Calculations on the F–Mg complex (FO–MgHf) in polar orthorhombic hafnia [Pca2$_1$, No. 29] (charge 0, spin 1/2, on the O site with 3 Hf at a mean 2.10 Å, about C1 symmetry) with HSE06 (remark: this charge is never the stable one; the electron may be partly the host's own) yield a net spin magnetization summed over all F sites of 0.00 electrons, a net spin magnetization summed over all Hf sites of -0.03 electrons, a net spin magnetization summed over all Mg sites of -0.01 electrons and a net spin magnetization summed over all O sites of 1.03 electrons.
With rev-vdW-DF2//r²SCAN+rVV10, we obtain for the etch step (*NH)2(*O)Si(OH) + HCl(g) → (*NH)2SiCl(OH) + *OH (HCl breaking the Si-O back bond) on amorphous Si$_2$N$_2$O surface with 1.7 NH$_2$/nm², 3.4 OH/nm² and 3.4 NH/nm² (at the Si that starts bonded to O at 1.62, O at 1.66, N at 1.70 and N at 1.73 Å, whose 1.66 Å bond breaks, 1.18 nm² cell) (remark: not checked against measurements; its edge-sharing tetrahedra may be unusually reactive; one patch of a glass that a learned potential made; one site of one small amorphous model; the surface is metastable, as it has a lower form) an E(product) − E(separated reactants) of 0.02 eV.
Calculations on the Al–C complex ($\mathrm{Al_{Si}}$–$\mathrm{C_{i}}$) in silicon (Si) (net spin 0 μB at charge +1 and 1 μB at charge 0, in a metastable form at charge 0) with HISS (remark: it has rearranged away from the named sites; the same atoms are lower as another defect; this method missed its lab check) yield an E(+1/0) - E$_{VBM}$ of 0.78 eV and an E$_{CBM}$ - E(+1/0) of 0.64 eV.
With r²SCAN+rVV10//rev-vdW-DF2, we obtain for the reaction Rh(hfac)(CO)2* → Rh(CO)2* + hfac* on Rh(111) precovered with 4.5 C2H5 per nm² (1.57 nm² cell, hfac: hexafluoroacetylacetonate) (remark: the same calculation in rev-vdW-DF2 missed its lab check on clean surfaces' barriers; the slab's lower magnetic state isn't used) an E$_a$ from the adsorbed reactant of 1.77 eV, an apparent activation energy relative to the gas-phase reactant of -1.18 eV and a TS energy shift, covered minus clean surface, gas-referenced of 2.19 eV.